AgLi<sub>2</sub>LaP<sub>2</sub> in #164; PET-MAD-S 1.6 (machine-learned potential); atomic volume 18.1 Å3/atom
MgLaPd<sub>2</sub>Ge in #119; r2SCAN; c-axis resistivity scaling figure of merit (ρ<sub>0λ</sub>) 27.53 10⁻¹⁶ Ω m²